Simulation summary

1. cubic BAs in F-43m, In on B's site, neutral: r2SCAN meta-GGA d_In–As (4 nearest As) 2.42 angstrom, harmonic indium–arsenic stretch constant for the 4 closest arsenic atoms 12.7 eV/Å²